Computed values

crystal  space group  functional  result
Fe₂(AsO₄)(PO₄)  #5  r2SCAN+U  average volume per atom 17 Å³/atom
SiH₅SBr  #8  r2SCAN+rVV10  net magnetization 0.0 μ_B/atom
NbCoB  #139  DFT (r2SCAN)  average volume per atom 11 Å³/atom
SrNi3O6  C2/m  r2SCAN+rVV10  net magnetization 0.0 μ_B/atom